First-principles data

crystal & case & method & shortest adsorbate–surface H–S distance (H of the adsorbate, S of the surface) [Å] & net Bader charge of the adsorbed molecule [e] \\
\hline
bare ruthenium(0001) & H2O adsorbed on a full inhibitor layer of hexanethiol (bound by HexSH → C6H13S* + ½ H2; 5.7 per nm²), lateral cell area: 1.57 nm² & r2SCAN+rVV10 & 2.63 & -0.06 \\